First-principles data

When an O atom (bonded to 1 In and 2 Ga; 3.52 Å from the defect) at interstitial H (charge +1; as a hydroxyl; nearest metals Zn at 2.4 Å, Zn at 2.4 Å, Ga at 2.7 Å, In at 2.9 Å and Zn at 3.4 Å) in amorphous InGaZnO4 of low density (4.75 g/cm³) is calculated with LAK on r²SCAN geometries (remark: such values missed their lab check; a learned potential made the glass), the nuclear quadrupole coupling constant C_Q of ¹⁷O is 5.24 MHz.